InGaZnO$_4$ in the amorphous phase, In atom (bonded to 6 O; 2.60 Å from the defect) at interstitial H (charge +1; as a hydroxyl; nearest metals Zn at 2.3 Å, Zn at 2.3 Å, Zn at 2.5 Å, In at 2.6 Å and Ga at 2.9 Å)
functional: DFT (r2SCAN)
remark: such values missed their lab check, which had only other elements; a learned potential made the glass
quadrupole coupling C_Q of ¹¹⁵In: 236 MHz
field-gradient asymmetry η: 0.64